DFT results

In₂ScAlO₆ [Cm], -1% uniaxial strain along [100]
functional: DFT-LDA
theoretical band gap: 2.07 eV

MoSSe, 2D sheet
functional: r²SCAN
remark: doubtful
electron affinity: 4.37 eV

PtAu [R-3m]
functional: GGA-PBE
density: 19.53 g/cm³
mean distance to the nearest neighbour: 2.848 Å
lattice constant a: 2.848 Å
lattice constant c: 14.24 Å
shortest distance from Au to another atom: 2.848 Å

ScYAl₂O₆ [P3̄m1]
functional: GGA-PBE
hole mass (harmonic mean over directions): 1.195 m_e
shear modulus (Hill average): 91.29 GPa
Young's modulus (Hill average): 234.7 GPa
elastic constant C11: 274.6 GPa
elastic constant C12: 121.8 GPa